Calculated properties

Formula  Space group  Case  Functional  Lowest barrier to long-range interstitial Cu migration from a machine-learned interatomic potential [eV]
Pb2Ti3O8  C2/m  ion: Cu, by: interstitial, directions: 1  a learned potential (on structures that it relaxed and DFT didn't)  0.968
tetragonal Ba2CoSi2O7  -  ion: Cu, by: interstitial, directions: 1  a learned potential (on structures that it relaxed and DFT didn't)  0.517